Calculated properties

Task: estimate the r²SCAN+rVV10 result for a Ga atom (in CH4GaO; bonded to O and C, and to 2 O of the surface) of the adsorbed product of the step O-GaMe2* + H2O → O-GaMe(OH)* + CH4 (earlier: GaMe3 binds at O-H and loses Me as CH4) on hydroxylated β-Ga2O3(010) at a terminal OH coverage of 5.8 nm⁻² and a bridging OH coverage of 5.8 nm⁻² (θ = 0.73 nm⁻²) (remark: the product may have lower forms).
Answer: bond length Ga-O 1.92 Å, bond length Ga-C 1.93 Å, shortest bond length Ga-O (to the surface) 1.85 Å, longest bond length Ga-O (to the surface) 1.96 Å and height above the adsorbate-free surface's top heavy atom -0.1 Å